At the ωB97M-V//ωB97X-D3(BJ) level, gaseous LuF3 (name: lutetium trifluoride) shows a Lu 6s AO contribution to the excess-electron MO (optimized anion) of 52 %, a Lu 5d AO contribution to the excess-electron MO (optimized anion) of 12 %, an excess-electron orbital weight outside the occupied free-atom shells (relaxed anion) of 32 % and a root-mean-square orbital radius r_rms of the excess electron (relaxed anion) of 2.4 Å.